Compound; Space group; experiment; Method; Result
AgAlTe2; I-42d; -; a fit to the RPA's screening (on r²SCAN's bands); inverse range of the dielectric screening 1.16 Å⁻¹
Zn2SiO4-I; -; size of the birefringence 0.03 (willemite, at 589 nm), refractive index 1.69 (willemite, at 589 nm, single value); an independent-particle absorption spectrum (r²SCAN, shifted to HSE06's gap); "computed energy of the absorption threshold above the fundamental gap 0.35 eV; optical birefringence at 589 nm 0.020; index of refraction at 589 nm 1.69"
SrIrAs2(001) surface; Cmcm; -; r²SCAN; work function φ 3.71 eV
Hf3GaC; Cmcm; -; r²SCAN; "shear modulus of elasticity 111 GPa; elastic modulus 269 GPa"